Benchmark for PrCo12B6 (R-3m)

Lattice constant c. Experiment gives 7.468 Å (SrNi12B6 type, 298 K). Calculations give 7.438 Å with PBE.

Lattice constant a. Measurements give 9.484 Å (SrNi12B6 type, 298 K), 9.502 Å (SrNi12B6 type, 298 K) and 9.485 Å (SrNi12B6 type, 298 K). Calculations give 9.43 Å with PBE.